## gold tin telluride AuSn5Te4 (I4/mmm)
r2SCAN+rVV10 results
band centre from the Fermi level (filled shells, Te 5s): -11.67 eV
electrons per atom (filled shells, Te 5p): 4.2
band centre from the Fermi level (filled shells, Te 5p): -3.28 eV

## SnBa2SbTe5 (Cmc21)
r2SCAN+rVV10 results
band centre from the Fermi level (filled shells, Sb 5s): -9.46 eV
electrons per atom (filled shells, Sb 5p): 2.7
electrons per atom (filled shells, Te 5s): 1.8
band centre from the Fermi level (filled shells, Te 5s): -11.43 eV
electrons per atom (filled shells, Te 5p): 4.7
band centre from the Fermi level (filled shells, Te 5p): -2.83 eV

## Ag2SbCl8 (C2/m)
r2SCAN+rVV10 results
band centre from the Fermi level (filled shells, Cl 3p): -2.83 eV

## MnCrY2Si2C (Cm)
r2SCAN results
band centre from the Fermi level (filled shells, Si 3p): -3.03 eV
electrons per atom (filled shells, C 2p): 3.3
band centre from the Fermi level (filled shells, C 2p): -3.04 eV